| compound | space group | system | theory | result |
|---|---|---|---|---|
| Cr23C6 | Fm-3m, no. 225 | substitutional Sc impurity at the Cr site (Sc_Cr) (12-fold site), 1 of 23 replaced | DFT-r2SCAN | lattice constant a 10.55 Å; mean distance from the doped site to its 12 nearest neighbours 2.637 Å; change in volume per atom 2.082 % |
| CdHg2S3 | Cmc21 | - | DFT-r2SCAN | hole mass (harmonic mean over directions) 0.161 m_e; shear modulus (Hill average) 15.42 GPa; Young's modulus (Hill average) 42.55 GPa; Poisson's ratio (Hill average) 0.380; longitudinal speed of sound in a polycrystal 3.497 km/s; transverse speed of sound in a polycrystal 1.540 km/s |
| Fe2CoPt2Ni3 | P4mm, no. 99 | neutral Ni-on-Pt antisite (Ni_Pt), 32-atom cell, chemical potentials of the pure elements | PET-OMat-S (machine-learned potential) | defect formation energy 0.08 eV |
| NbW2Mo2S10 | Cm, no. 8 | freestanding sheet, 1-layer | r²SCAN+D3(BJ) | work function 5.98 eV |